{"compound": "hexagonal SnTi3", "system": "+1.5% uniaxial strain along [0001]", "method": "DFT-r2SCAN", "a [angstrom]": 5.871, "cell parameter along the c axis [angstrom]": 4.824, "calculated density [g cm⁻³]": 6.050, "average distance from each atom to its closest neighbor [angstrom]": 2.914, "shortest Ti–neighbor distance in the first coordination shell [angstrom]": 2.907, "d_max from Ti to its first coordination shell [angstrom]": 2.964, "observed": "unstrained SnTi3 (D0_19, P63/mmc): a = 5.921, c = 4.762 Å; unstrained SnTi3 (P63/mmc): density = 6 g/cm³"}